Crystal & Symmetry & Case & Functional & Remark & ΔEf [eV per atom] \\
\hline
Co₄AgPd₃ & R3̄m & - & MACE-MPA-0 (machine-learned potential) & - & 0.21 \\
NbWSe₃Te & Pm & - & r2SCAN+rVV10 & doubtful: it includes the strain energy of another functional's geometry & -0.62 \\
Ga2TeSe & P3m1 & sheet, 1 layer & revPBE+D3(BJ) & doubtful: it includes the strain energy of another functional's geometry & -0.30 \\
Mg3CdO4 & Pm-3m & - & r2SCAN+rVV10 & doubtful: it includes the strain energy of another functional's geometry & -2.50 \\
YScSiO₅ & C2 & - & GGA-PBEsol & - & -3.40 \\
Pt₃SSe₅ & Cm & 2D form, thickness 1 layer & rev-vdW-DF2 & - & -0.29 \\
TiNiSi & P6̄2m & - & r²SCAN & - & -0.72 \\
InGa₂Al₂SbAs₄ & Cm & - & AM05 & doubtful: it includes the strain energy of another functional's geometry & -0.26 \\